At the r2SCAN+D3(BJ) level, an isolated sheet of MoSSe in No. 58 (3 layers thick) shows an IP of 5.32 eV.

According to PET-MAD-S 1.6+D3(BJ) (machine-learned potential), Fr2SnI4 in No. 139 has a bulk elastic modulus of 14 GPa.

At the LDA level, the (010) surface of monoclinic Ba2BiSbO6 (film 6.0 angstroms in thickness) (remark: doubtful: it includes the strain energy of another functional's geometry) shows a surface energy per unit area of 0.98 J m-2.

At the r2SCAN+SOC level, the (100) surface of RuRh2Pt in No. 119 (film 3.8 angstroms in thickness) shows a work function φ of 5.27 eV.

According to HSE06, a V_S⁰ center in Pd5S2 in No. 2 (calculated in a cell of 28 atoms) has a density of states within about 0.4 eV of the Fermi energy of 0.385 states/eV per atom.

According to HSE06, Pb3S2Br2 in No. 12 has a separation of the closest pair of atoms of 2.737 Å.

According to PBEsol, Sr2Ni2SnSi3 in No. 8 has a ΔH_f of -0.54 eV per atom.

According to PBEsol, Ti2ZnGa3 in No. 10 has a volume of 14.9 Å³ per atom.

According to r2SCAN+rVV10, a Sc_Hf center (site 2 of 2) in Hf3TaRu4 in No. 123 (1/12 substitution) has a density of states within about 0.4 eV of the Fermi energy of 0.496 states/eV per atom.

At the RS-DDH level, a Ti_Bi center in Bi2Si3O9 in No. 176 (1/4 substitution) shows a calculated largest E_g near the Fermi energy of 4.502 eV, a calculated HOMO-LUMO gap of 4.502 eV, a net spin magnetization integrated over the cell of 1 μB and a largest atomic spin magnetic moment of 0.864 μB.

At the r2SCAN level, the (010) surface of Hf2CoSi2 in No. 12 (film 7.7 angstroms in thickness) shows a density of states within about 0.2 eV of the Fermi energy of 0.726 states/eV per atom.

According to r2SCAN, the (100) surface of Ta2Mo in P4/nmm (8.0 Å film) has a calculated electronic band gap of 0.00 eV.